Simulation summary

According to DFT-r2SCAN, a Sb_Sn center in Ge1 Mn3 Sn2 (P6/mmm, hexagonal) (site fraction 1/12) has a lattice constant a of 5.203 Å, a lattice constant c of 4.614 Å, a mean distance from the doped site to its 9 nearest neighbours of 2.842 Å and a change in volume per atom of -0.042 %. At the DFT-r2SCAN level, a Mg_Ca center in Ca1 Ge3 Rh1 (I4mm, tetragonal) (site fraction 1/5) shows a lattice constant a of 4.331 Å, a lattice constant c of 10.22 Å, a mean distance from the doped site to its 17 nearest neighbours of 3.345 Å and a change in volume per atom of -0.712 %. According to DFT-r2SCAN, a Zn_Al center in Al6 Ge5 (R-3c, rhombohedral) (site fraction 1/24) has a lattice constant a of 11.45 Å, a lattice constant c of 11.69 Å, a mean distance from the doped site to its 5 nearest neighbours of 2.599 Å and a change in volume per atom of -0.208 %. At the DFT-r2SCAN level, a Se_S center in As1 Ba1 Cu1 S4 (I-4, tetragonal) (Se doping level: 3.12%) shows a lattice constant a of 6.894 Å, a lattice constant c of 8.001 Å, a mean distance from the doped site to its 2 nearest neighbours of 2.379 Å and a change in volume per atom of 0.452 %. At the DFT-r2SCAN level, Al1 As3 Ga5 N3 (P3m1, trigonal) shows a lattice constant a of 3.582 Å and a lattice constant c of 17.79 Å. At the DFT-r2SCAN level, a Fe_Al center (next to 6 Al and 6 Nb) in Al5 Nb3 (P4/mmm, tetragonal) (site fraction 1/20) shows a lattice constant a of 3.942 Å, a lattice constant c of 8.319 Å, a mean distance from the doped site to its 12 nearest neighbours of 2.804 Å and a change in volume per atom of -0.543 %. According to DFT-r2SCAN, Fe substituting for Mo in TiWMo2Si8 (P4/mmm) (1 in 8) has a lattice constant a of 3.191 Å, a lattice constant c of 15.79 Å, a mean distance from the doped site to its 10 nearest neighbours of 2.592 Å and a change in volume per atom of -0.866 %. At the DFT-HSE06 level, Al2 As7 Ga6 Sb1 (Cm, monoclinic) shows a lattice constant a of 13.33 Å, a lattice constant b of 8.092 Å, a lattice constant c of 7.002 Å, a density of 4.919 g/cm³, a mean distance to the nearest neighbour of 2.466 Å and a β of the conventional cell of 90.01 °.